{"compound": "WMoTeSe3", "space_group": "P3m1, trigonal", "method": "r²SCAN with spin–orbit coupling", "energy separation of the spin-split valence bands [meV]": 400, "CB spin splitting [meV]": 6}
{"compound": "Ca10V6O25", "space_group": "P-6", "method": "r²SCAN with spin–orbit coupling", "energy separation of the spin-split valence bands [meV]": 0.00, "CB spin splitting [meV]": 0.00}
{"compound": "Rb2NaScF6", "space_group": "Fm-3m, cubic", "method": "r²SCAN with spin–orbit coupling", "energy separation of the spin-split valence bands [meV]": 0.00, "k-linear spin-splitting coefficient of the valence band [eV Å]": 0.00, "spin-orbit split-off energy of the conduction band [eV]": 0.024, "CB spin splitting [meV]": 0.00, "spin-splitting coefficient α for conduction electrons [eV Å]": 0.00}
{"compound": "CdB2O2(OH)4", "space_group": "C2/c, monoclinic", "method": "r²SCAN with spin–orbit coupling", "energy separation of the spin-split valence bands [meV]": 0.00, "k-linear spin-splitting coefficient of the valence band [eV Å]": 0.00, "CB spin splitting [meV]": 0.00, "spin-splitting coefficient α for conduction electrons [eV Å]": 0.00}
{"compound": "Cs3SnPS7", "space_group": "P-1, triclinic", "method": "r²SCAN with spin–orbit coupling", "energy separation of the spin-split valence bands [meV]": 0.00, "k-linear spin-splitting coefficient of the valence band [eV Å]": 0.00, "CB spin splitting [meV]": 0.00, "spin-splitting coefficient α for conduction electrons [eV Å]": 0.00}
{"compound": "C14H12Cl4Sn", "space_group": "C2/c, monoclinic", "method": "r²SCAN with spin–orbit coupling", "energy separation of the spin-split valence bands [meV]": 0.00, "k-linear spin-splitting coefficient of the valence band [eV Å]": 0.00, "CB spin splitting [meV]": 0.00, "spin-splitting coefficient α for conduction electrons [eV Å]": 0.00}
{"compound": "K2Au(HF2)F4", "space_group": "P-1, triclinic", "method": "r²SCAN with spin–orbit coupling", "energy separation of the spin-split valence bands [meV]": 0.00, "k-linear spin-splitting coefficient of the valence band [eV Å]": 0.00, "CB spin splitting [meV]": 0.00, "spin-splitting coefficient α for conduction electrons [eV Å]": 0.00}
{"compound": "Ba2Ce3O8", "space_group": "C2/m, monoclinic", "method": "r²SCAN with spin–orbit coupling", "energy separation of the spin-split valence bands [meV]": 0.00, "k-linear spin-splitting coefficient of the valence band [eV Å]": 0.00, "CB spin splitting [meV]": 0.00, "spin-splitting coefficient α for conduction electrons [eV Å]": 0.00}
{"compound": "NaAs", "space_group": "P212121, orthorhombic", "method": "r²SCAN with spin–orbit coupling", "energy separation of the spin-split valence bands [meV]": 8, "CB spin splitting [meV]": 6, "spin-splitting coefficient α for conduction electrons [eV Å]": 0.15}
{"compound": "Bi3CoO7", "space_group": "Ama2, orthorhombic", "method": "r²SCAN with spin–orbit coupling", "energy separation of the spin-split valence bands [meV]": 26, "CB spin splitting [meV]": 0.00, "spin-splitting coefficient α for conduction electrons [eV Å]": 0.10}
{"compound": "Ca2SnSe3", "space_group": "P-3m1, trigonal", "method": "r²SCAN with spin–orbit coupling", "energy separation of the spin-split valence bands [meV]": 0.00, "k-linear spin-splitting coefficient of the valence band [eV Å]": 0.00, "CB spin splitting [meV]": 0.00, "spin-splitting coefficient α for conduction electrons [eV Å]": 0.00}
{"compound": "GaAlF4", "space_group": "C2/m, monoclinic", "method": "r²SCAN with spin–orbit coupling", "energy separation of the spin-split valence bands [meV]": 0.00, "k-linear spin-splitting coefficient of the valence band [eV Å]": 0.00, "CB spin splitting [meV]": 0.00, "spin-splitting coefficient α for conduction electrons [eV Å]": 0.00}
{"compound": "SnS", "space_group": "R3m", "method": "r²SCAN with spin–orbit coupling", "energy separation of the spin-split valence bands [meV]": 130, "CB spin splitting [meV]": 160}
{"compound": "CuS3Br", "space_group": "Pmna, orthorhombic", "method": "r²SCAN with spin–orbit coupling", "energy separation of the spin-split valence bands [meV]": 0.00, "k-linear spin-splitting coefficient of the valence band [eV Å]": 0.00, "CB spin splitting [meV]": 0.00, "spin-splitting coefficient α for conduction electrons [eV Å]": 0.00}
{"compound": "K2Os(NO)(NO2)2Cl3", "space_group": "P21/m, monoclinic", "method": "r²SCAN with spin–orbit coupling", "energy separation of the spin-split valence bands [meV]": 0.00, "k-linear spin-splitting coefficient of the valence band [eV Å]": 0.00, "CB spin splitting [meV]": 0.00, "spin-splitting coefficient α for conduction electrons [eV Å]": 0.00}
{"compound": "Ac2GaAlO6", "space_group": "Fm-3m, cubic", "method": "r²SCAN with spin–orbit coupling", "energy separation of the spin-split valence bands [meV]": 0.00, "k-linear spin-splitting coefficient of the valence band [eV Å]": 0.00, "CB spin splitting [meV]": 0.00, "spin-splitting coefficient α for conduction electrons [eV Å]": 0.00}
{"compound": "Ta9NbO25", "space_group": "I-4, tetragonal", "method": "r²SCAN with spin–orbit coupling", "energy separation of the spin-split valence bands [meV]": 3, "CB spin splitting [meV]": 21, "spin-splitting coefficient α for conduction electrons [eV Å]": 0.20}
{"compound": "GeTe (germanium telluride)", "space_group": "Pnma, orthorhombic", "method": "r²SCAN with spin–orbit coupling", "energy separation of the spin-split valence bands [meV]": 0.00, "k-linear spin-splitting coefficient of the valence band [eV Å]": 0.00, "CB spin splitting [meV]": 0.00, "spin-splitting coefficient α for conduction electrons [eV Å]": 0.00}
{"compound": "LiHCO3 (lithium bicarbonate)", "space_group": "P-1, triclinic", "method": "r²SCAN with spin–orbit coupling", "energy separation of the spin-split valence bands [meV]": 0.00, "k-linear spin-splitting coefficient of the valence band [eV Å]": 0.00, "CB spin splitting [meV]": 0.00, "spin-splitting coefficient α for conduction electrons [eV Å]": 0.00}
{"compound": "RbK(BH4)2", "space_group": "R-3m, rhombohedral", "method": "r²SCAN with spin–orbit coupling", "energy separation of the spin-split valence bands [meV]": 0.00, "k-linear spin-splitting coefficient of the valence band [eV Å]": 0.00, "CB spin splitting [meV]": 0.00, "spin-splitting coefficient α for conduction electrons [eV Å]": 0.00}
{"compound": "YZnInTe3", "space_group": "P21/m, monoclinic", "method": "r²SCAN with spin–orbit coupling", "energy separation of the spin-split valence bands [meV]": 0.00, "k-linear spin-splitting coefficient of the valence band [eV Å]": 0.00, "CB spin splitting [meV]": 0.00, "spin-splitting coefficient α for conduction electrons [eV Å]": 0.00}
{"compound": "K3CuTe2", "space_group": "R-3c, rhombohedral", "method": "r²SCAN with spin–orbit coupling", "energy separation of the spin-split valence bands [meV]": 0.00, "k-linear spin-splitting coefficient of the valence band [eV Å]": 0.00, "CB spin splitting [meV]": 0.00, "spin-splitting coefficient α for conduction electrons [eV Å]": 0.00}
{"compound": "BeHI", "space_group": "Cmc21, orthorhombic", "method": "r²SCAN with spin–orbit coupling", "energy separation of the spin-split valence bands [meV]": 39, "CB spin splitting [meV]": 6, "spin-splitting coefficient α for conduction electrons [eV Å]": 0.21}
{"compound": "KPSeS2", "space_group": "Immm, orthorhombic", "method": "r²SCAN with spin–orbit coupling", "energy separation of the spin-split valence bands [meV]": 0.00, "k-linear spin-splitting coefficient of the valence band [eV Å]": 0.00, "CB spin splitting [meV]": 0.00, "spin-splitting coefficient α for conduction electrons [eV Å]": 0.00}